First-principles data

The adsorbed product of the step CCTBA → CO* + C11H10Co2O5* (CCTBA dissociates at its Co-C bond) on adsorbate-free Co(0001) (surface coverage 1.19 nm⁻²) was studied in r2SCAN on r2SCAN+rVV10 geometries (remark: the product may have lower forms), where its work function Φ of the adsorbate/substrate system equals 4.68 eV.

The adsorbed product of the step OH* → O* + H* (earlier: OH is adsorbed alone) on adsorbate-free W(110) (surface coverage 0.88 nm⁻²) was studied in r2SCAN on r2SCAN+rVV10 geometries (remark: the product may have lower forms), where its work function Φ of the adsorbate/substrate system equals 4.88 eV.

Within r2SCAN on r2SCAN+rVV10 geometries, intact adsorbed WF6 on bare cubic TaN(100), distorted (coverage 0.65 per nm²) (remark: the thin slab distorts; the surface is metastable, as it has a lower form; a lower magnetic state wasn't used; a bond of the surface opens) is found to have a work function Φ of the adsorbate/substrate system of 4.67 eV.